tetragonal PuAuAs2 in P4/nmm, #129, 197Au Mössbauer spectrum
functional: r2SCAN
quadrupole splitting ΔEQ of Au: 0.20 mm/s
zz component of the Au electric-field-gradient tensor in its principal axis system: 1.89 ×10²¹ V/m²
gold electric field gradient (EFG) asymmetry parameter: 0.00

hexagonal MnCu3Au3 in P6_3/m, #176, 197Au Mössbauer spectrum
functional: r2SCAN
quadrupole splitting ΔEQ of Au: 0.63 mm/s
zz component of the Au electric-field-gradient tensor in its principal axis system: 5.73 ×10²¹ V/m²
gold electric field gradient (EFG) asymmetry parameter: 0.45

orthorhombic Y3Mg2RhIr2Sn in Amm2, #38, 193Ir Mössbauer spectrum
functional: r2SCAN
quadrupole splitting ΔEQ of Ir: -3.97 mm/s
zz component of the Ir electric-field-gradient tensor in its principal axis system: -23.2 ×10²¹ V/m²
iridium electric field gradient (EFG) asymmetry parameter: 0.83

monoclinic Au2RuBr6 in C2/c, #15, 197Au Mössbauer spectrum
functional: r2SCAN+rVV10
quadrupole splitting ΔEQ of Au: -3.10 mm/s
zz component of the Au electric-field-gradient tensor in its principal axis system: -28.9 ×10²¹ V/m²
gold electric field gradient (EFG) asymmetry parameter: 0.23

orthorhombic V2Ru5Ir in Amm2, #38, 193Ir Mössbauer spectrum
functional: r2SCAN
quadrupole splitting ΔEQ of Ir: -0.20 mm/s
zz component of the Ir electric-field-gradient tensor in its principal axis system: -1.27 ×10²¹ V/m²
iridium electric field gradient (EFG) asymmetry parameter: 0.24

hexagonal AcIr3Ge2 in P6/mmm, #191, 193Ir Mössbauer spectrum
functional: r2SCAN
quadrupole splitting ΔEQ of Ir: -1.36 mm/s
zz component of the Ir electric-field-gradient tensor in its principal axis system: -8.28 ×10²¹ V/m²
iridium electric field gradient (EFG) asymmetry parameter: 0.65

rhombohedral Mg4PdAgAu2 in R-3m, #166, 197Au Mössbauer spectrum
functional: r2SCAN
quadrupole splitting ΔEQ of Au: -0.02 mm/s
zz component of the Au electric-field-gradient tensor in its principal axis system: -0.172 ×10²¹ V/m²
gold electric field gradient (EFG) asymmetry parameter: 0.00

rhombohedral Mg2MnIrO6 in R3, #146, 193Ir Mössbauer spectrum
functional: r2SCAN
quadrupole splitting ΔEQ of Ir: 2.56 mm/s
zz component of the Ir electric-field-gradient tensor in its principal axis system: 16.6 ×10²¹ V/m²
iridium electric field gradient (EFG) asymmetry parameter: 0.00

trigonal IrVI6 in P-31m, #162, 193Ir Mössbauer spectrum
functional: r2SCAN+rVV10
quadrupole splitting ΔEQ of Ir: 0.92 mm/s
zz component of the Ir electric-field-gradient tensor in its principal axis system: 5.95 ×10²¹ V/m²
iridium electric field gradient (EFG) asymmetry parameter: 0.01

Ba3CaIrO6 in R-3c, 193Ir Mössbauer spectrum
functional: r2SCAN
quadrupole splitting ΔEQ of Ir: -4.35 mm/s
zz component of the Ir electric-field-gradient tensor in its principal axis system: -28.2 ×10²¹ V/m²
iridium electric field gradient (EFG) asymmetry parameter: 0.12

monoclinic Ir2Ga5 in C2/c, #15, 193Ir Mössbauer spectrum
functional: r2SCAN
quadrupole splitting ΔEQ of Ir: -1.88 mm/s
zz component of the Ir electric-field-gradient tensor in its principal axis system: -11.6 ×10²¹ V/m²
iridium electric field gradient (EFG) asymmetry parameter: 0.57

hexagonal Mg3Au in P6_3/mmc, #194, 197Au Mössbauer spectrum
functional: r2SCAN
quadrupole splitting ΔEQ of Au: -0.69 mm/s
zz component of the Au electric-field-gradient tensor in its principal axis system: -6.51 ×10²¹ V/m²
gold electric field gradient (EFG) asymmetry parameter: 0.00

YCuAu in Cmcm, 197Au Mössbauer spectrum
functional: r2SCAN
quadrupole splitting ΔEQ of Au: -1.92 mm/s
zz component of the Au electric-field-gradient tensor in its principal axis system: -18.1 ×10²¹ V/m²
gold electric field gradient (EFG) asymmetry parameter: 0.01

tetragonal WPtAu in P4/nmm, #129, 197Au Mössbauer spectrum
functional: r2SCAN
quadrupole splitting ΔEQ of Au: 0.72 mm/s
zz component of the Au electric-field-gradient tensor in its principal axis system: 6.81 ×10²¹ V/m²
gold electric field gradient (EFG) asymmetry parameter: 0.00

rhombohedral LaMg2Au2Zn2 in R-3m, #166, 197Au Mössbauer spectrum
functional: r2SCAN
quadrupole splitting ΔEQ of Au: 2.29 mm/s
zz component of the Au electric-field-gradient tensor in its principal axis system: 21.6 ×10²¹ V/m²
gold electric field gradient (EFG) asymmetry parameter: 0.00

orthorhombic Cs2Au2GeS4 in Fddd, #70, 197Au Mössbauer spectrum
functional: r2SCAN+rVV10
quadrupole splitting ΔEQ of Au: -5.72 mm/s
zz component of the Au electric-field-gradient tensor in its principal axis system: -52.6 ×10²¹ V/m²
gold electric field gradient (EFG) asymmetry parameter: 0.39

monoclinic HfTi4Ir in C2/m, #12, 193Ir Mössbauer spectrum
functional: r2SCAN
quadrupole splitting ΔEQ of Ir: -1.16 mm/s
zz component of the Ir electric-field-gradient tensor in its principal axis system: -7.09 ×10²¹ V/m²
iridium electric field gradient (EFG) asymmetry parameter: 0.63

Sc2HfNiIr2Al3 in Amm2, 193Ir Mössbauer spectrum
functional: r2SCAN
quadrupole splitting ΔEQ of Ir: 4.92 mm/s
zz component of the Ir electric-field-gradient tensor in its principal axis system: 31.8 ×10²¹ V/m²
iridium electric field gradient (EFG) asymmetry parameter: 0.14

hexagonal Zr3AuC2 in P6_3/mmc, #194, 197Au Mössbauer spectrum
functional: r2SCAN
quadrupole splitting ΔEQ of Au: -2.28 mm/s
zz component of the Au electric-field-gradient tensor in its principal axis system: -21.5 ×10²¹ V/m²
gold electric field gradient (EFG) asymmetry parameter: 0.00

tetragonal Sc4AuAl3 in P4/mmm, #123, 197Au Mössbauer spectrum
functional: r2SCAN
quadrupole splitting ΔEQ of Au: -0.54 mm/s
zz component of the Au electric-field-gradient tensor in its principal axis system: -5.10 ×10²¹ V/m²
gold electric field gradient (EFG) asymmetry parameter: 0.00

orthorhombic BaAu2GeS4 in C222_1, #20, 197Au Mössbauer spectrum
functional: r2SCAN
quadrupole splitting ΔEQ of Au: -5.02 mm/s
zz component of the Au electric-field-gradient tensor in its principal axis system: -47.0 ×10²¹ V/m²
gold electric field gradient (EFG) asymmetry parameter: 0.18

rhombohedral NiAuS2 in R-3m, #166, 197Au Mössbauer spectrum
functional: r2SCAN
quadrupole splitting ΔEQ of Au: -4.81 mm/s
zz component of the Au electric-field-gradient tensor in its principal axis system: -45.3 ×10²¹ V/m²
gold electric field gradient (EFG) asymmetry parameter: 0.00

Hf3IrSi3 in C2/m, 193Ir Mössbauer spectrum
functional: r2SCAN
quadrupole splitting ΔEQ of Ir: 2.30 mm/s
zz component of the Ir electric-field-gradient tensor in its principal axis system: 13.7 ×10²¹ V/m²
iridium electric field gradient (EFG) asymmetry parameter: 0.72

monoclinic TiAu2Zn6 in C2/m, #12, 197Au Mössbauer spectrum
functional: r2SCAN
quadrupole splitting ΔEQ of Au: 1.87 mm/s
zz component of the Au electric-field-gradient tensor in its principal axis system: 17.5 ×10²¹ V/m²
gold electric field gradient (EFG) asymmetry parameter: 0.19

SrIrIn6 in P4/mmm, 193Ir Mössbauer spectrum
functional: r2SCAN
quadrupole splitting ΔEQ of Ir: -0.05 mm/s
zz component of the Ir electric-field-gradient tensor in its principal axis system: -0.35 ×10²¹ V/m²
iridium electric field gradient (EFG) asymmetry parameter: 0.00

AuScSnTe3 in Cmcm, 197Au Mössbauer spectrum
functional: r2SCAN+rVV10
quadrupole splitting ΔEQ of Au: 0.30 mm/s
zz component of the Au electric-field-gradient tensor in its principal axis system: 2.64 ×10²¹ V/m²
gold electric field gradient (EFG) asymmetry parameter: 0.58

Ba3CaIr2O9 in P-3m1, 193Ir Mössbauer spectrum
functional: r2SCAN
quadrupole splitting ΔEQ of Ir: -0.51 mm/s
zz component of the Ir electric-field-gradient tensor in its principal axis system: -3.33 ×10²¹ V/m²
iridium electric field gradient (EFG) asymmetry parameter: 0.00

orthorhombic LaIrAl4 in Cmcm, #63, 193Ir Mössbauer spectrum
functional: r2SCAN
quadrupole splitting ΔEQ of Ir: 1.42 mm/s
zz component of the Ir electric-field-gradient tensor in its principal axis system: 9.01 ×10²¹ V/m²
iridium electric field gradient (EFG) asymmetry parameter: 0.39

triclinic CoIrCl6 in P1, #1, 193Ir Mössbauer spectrum
functional: r2SCAN+rVV10
quadrupole splitting ΔEQ of Ir: 0.76 mm/s
zz component of the Ir electric-field-gradient tensor in its principal axis system: 4.70 ×10²¹ V/m²
iridium electric field gradient (EFG) asymmetry parameter: 0.56

tetragonal LaAuSi3 in I4mm, #107, 197Au Mössbauer spectrum
functional: r2SCAN
quadrupole splitting ΔEQ of Au: -0.72 mm/s
zz component of the Au electric-field-gradient tensor in its principal axis system: -6.74 ×10²¹ V/m²
gold electric field gradient (EFG) asymmetry parameter: 0.00

monoclinic SrIrF5 in C2/c, #15, 193Ir Mössbauer spectrum
functional: r2SCAN
quadrupole splitting ΔEQ of Ir: -4.28 mm/s
zz component of the Ir electric-field-gradient tensor in its principal axis system: -24.5 ×10²¹ V/m²
iridium electric field gradient (EFG) asymmetry parameter: 0.92

hexagonal Sc3Ni2IrAl3 in P-62m, #189, 193Ir Mössbauer spectrum
functional: r2SCAN
quadrupole splitting ΔEQ of Ir: 0.84 mm/s
zz component of the Ir electric-field-gradient tensor in its principal axis system: 5.46 ×10²¹ V/m²
iridium electric field gradient (EFG) asymmetry parameter: 0.00